Simulation summary

r²SCAN predicts that Ti₂Fe₃Sn in P6₃/mmc, #194 has a titanium site moment of -1.13 Bohr magnetons and an iron site moment of 2.47 Bohr magnetons.

r²SCAN+rVV10 gives FrAmS₂ in R-3m, #166 an americium site moment of 5.88 Bohr magnetons and a sulfur site moment of -0.12 Bohr magnetons.

r²SCAN gives TiCrB₄ in Immm, #71 a titanium site moment of -0.09 Bohr magnetons and a chromium site moment of 1.97 Bohr magnetons.

r²SCAN gives Mg₂Co₃Sn in R-3m, #166 a magnesium site moment of -0.06 Bohr magnetons and a cobalt site moment of 1.78 Bohr magnetons.